First-principles data

Calculations on an In atom (neighbours O at 2.03, 2.12, 2.17 and 2.32 Å; nearest metal Zn at 2.96 Å; 1.89 Å from the defect) with the most spin in its sphere at an O vacancy (charge +1; the missing O was bonded to 1 In and 3 Zn; nearest metals In at 1.9 Å, Zn at 2.3 Å, Zn at 2.3 Å, Zn at 2.5 Å and Ga at 3.8 Å) in a-InGaZnO$_{4}$ at a low density of 5.24 g/cm³ with HSE06 on r2SCAN geometries (remark: not checked against measurements; a learned potential made the glass; this method's Ga and In couplings were 30 to 70% too small in two measured radicals; the isotropic part lacks core polarization; this form is never the stable one in HSE06) yield a ¹¹⁵In isotropic hyperfine coupling constant of 3405 MHz, a principal value of A(¹¹⁵In) with the smallest magnitude of 3325 MHz, an A$_{mid}$(¹¹⁵In) (hyperfine principal value of intermediate magnitude) of 3331 MHz and an A$_{max}$(¹¹⁵In) (hyperfine principal value of largest magnitude) of 3559 MHz.